Simulation summary

- wurtzite GaN in P6_3mc, In-Mn pair (In_Ga–Mn_Ga), charge +1, spin 3/2, about C1 symmetry, nucleus: Ga with 4 N at 1.93 to 2.01 Å, 3.18 Å from the atom with the most spin: r2SCAN on HSE06 geometries (remark: the isotropic part lacks core polarization; in a test radical the isotropic part was over 25% off the all-electron value) Fermi contact term for ⁶⁹Ga 20.5 MHz, ⁶⁹Ga anisotropic hyperfine parameter b (A∥ = a + 2b) 1.25 MHz
- W_Al at the Σ7 (321)[-111] STGB in CsCl-type NiAl, boundary loaded with 1.09 solute atoms per nm²: RPBE (remark: not checked against measurements) segregation energy from the same sort of site in bulk NiAl (negative if bound) at the most stable site -0.31 eV
- wurtzite AlN in P63mc, Pd on Al's site, charge +2, spin 1/2, about Cs symmetry, nucleus: Al with 4 N at 1.86 to 1.90 Å, 3.21 Å from the atom with the most spin, mean of 2 alike: HSE06 (remark: the isotropic part lacks core polarization) aluminum-27 A-tensor principal value closest to zero -1.16 MHz, ²⁷Al principal hyperfine constant Aii (middle in magnitude) -5.98 MHz, principal ²⁷Al hyperfine coupling of largest magnitude -6.06 MHz
- surface step Rh(CH2CHCH2)3* + H* → Rh(CH2CHCH2)2* + CH3CHCH2* on an Rh(211) slab carrying 11.2 preadsorbed H atoms per nm², A = 1.78 nm²: r2SCAN+rVV10//rev-vdW-DF2 (remark: the same calculation in rev-vdW-DF2 missed its lab check on clean surfaces' barriers; a lower path, on which other bonds change too, may exist; the clean surface's value is doubtful; the barrier may be too low, as DFT didn't follow the whole path; the slab's lower magnetic state isn't used; the clean surface's cell may differ in width; it binds differently on the clean surface) ETS(covered) − ETS(clean), both relative to the gas phase 1.35 eV
- adsorbate-free Ta(110) surface, ordered monolayer of the carboxylic acid C12H24O3 (R-COOH → RCOO* + ½ H2, R = 11-hydroxyundecyl), 5.21 molecules per square nanometre, with 2 in the computational cell: rev-vdW-DF2 (remark: a carboxylate has bent over, and binds through its carbon too) gauche defect count of the molecular tails 0 per cell, average number of molecule–surface bonds 8 per molecule, mean bonding distance between oxygen in the molecule and tantalum in the surface 2.25 angstrom, mean bonding distance between carbon in the molecule and tantalum in the surface 2.53 angstrom
- amorphous InGaZnO4 with 6.9 OH per nm², C atom (bonded to H and 2 C; one of 3 alike) of intact adsorbed pyridine, coverage 0.86 per nm²: HSE06 ΔSCF on r2SCAN+rVV10 geometries (remark: not checked against measurements; one small patch, and a learned potential made the glass; the surface is metastable, as it has a lower form; a bond of the surface opens) shift in C 1s binding energy relative to C with H and 2 C neighbours in gas-phase pyridine, averaged over 3 such atoms -0.50 eV
- amorphous Ga-Zn-O with Ga:Zn = 1:2, Zn atom (bonded to 4 O; 3.94 Å from the defect) at an O vacancy (charge +2; the missing O was bonded to 1 Ga and 3 Zn; nearest metals Zn at 2.1 Å, Ga at 2.3 Å, Zn at 2.5 Å, Zn at 2.7 Å and Zn at 2.9 Å): HSE06 on r2SCAN geometries (remark: such values missed their lab check; a learned potential made the glass; includes a lasting rearrangement of the glass) nuclear quadrupole coupling constant C_Q of ⁶⁷Zn 27.3 MHz
- zinc-blende InP in F-43m, C on P's site next to C on P's site, charge +1, spin 1/2, about Cs symmetry, nucleus: P with 4 In at 2.55 to 2.57 Å, 2.55 Å from the atom with the most spin, mean of 2 alike: HSE06 (remark: this charge is never the stable one; the isotropic part lacks core polarization) eigenvalue of A(³¹P) closest to zero 63.2 MHz, intermediate-magnitude principal value of the ³¹P hyperfine tensor 64.7 MHz, ³¹P principal hyperfine coupling constant (largest in magnitude) 104 MHz
- N_O defect near the interface between amorphous Al2O3 and the amorphous InGaZn4O7 beneath it, distance to interface 1 = 0.8 Å, in a-Al2O3, nearest neighbors 2 × Al, 1 × Zn: HSE06 (remark: one site in one model; this method missed its lab check) Hubbard U of the defect level, U_eff, with q = 0 as the middle charge state 1.79 eV
- ZrO2(001) (monoclinic, hydroxylated, bridging OH at 7.5 nm⁻²), surface Zr atom (bonded to 6 O, and to N of the adsorbate; 1.0 Å below the adsorbate-free surface's top heavy atom) beside the adsorbed product of the step O-H* + O-Hf(C5H5)(NMe2)2* → (O)2Hf(C5H5)(NMe2)* + HNMe2 (earlier: HfCp(NMe2)3 binds at O-H and loses NMe2 as HNMe2), θ = 0.93 nm⁻²: HSE06 ΔSCF on r2SCAN+rVV10 geometries (remark: its lab check passed, but had no case like this; its calibration, in a metal, may not carry over; the product may have lower forms; less sure for a transition metal in a compound) Zr 3d5/2 core-level binding energy (CLBE, from the surface's pre-adsorption vacuum level, aligned to one measured peak) 186.59 eV
- (101)-oriented α-cristobalite SiO2 with a single-silanol surface concentration of 4.9 × 10¹⁴ cm⁻², Cl atom (bonded to Al; accepting 2 H bonds from O) of intact adsorbed AlEt2Cl, θ = 0.61 nm⁻²: PBEsol ΔSCF on r2SCAN+rVV10 geometries (remark: its lab check passed, but had no case like this) Cl 2p3/2 core-level binding energy (CLBE, from the surface's pre-adsorption vacuum level, aligned to one measured peak) 204.61 eV
- amorphous In-Ga-O with In:Ga = 2:1, O atom (of those within 4 Å) whose 1s level changes most at an O vacancy (charge +2): r2SCAN with half a core hole (remark: such values missed their lab check; a learned potential made the glass; some sites aren't minima in HSE06; some sites include a lasting rearrangement of the glass) O K-edge XANES onset energy shift with respect to the same atom in the defect-free host, 35-site average -0.12 eV, shift in the O K-edge onset energy relative to the same atom in the defect-free structure, lowest value among 35 sites -1.15 eV, maximum signed shift among 35 sites of the O K-edge NEXAFS onset from that of the same atom in the defect-free cell 1.11 eV, 1σ spread in the O K-edge onset shift across 35 sites 0.47 eV, E_onset(defect) − E_onset(defect-free) for the O K edge of the same atom, averaged over the 11 sites bound to 2 In and 1 Ga -0.27 eV, E_onset(defect) − E_onset(defect-free) for the O K edge of the same atom, averaged over the 7 sites bound to 2 In and 2 Ga -0.07 eV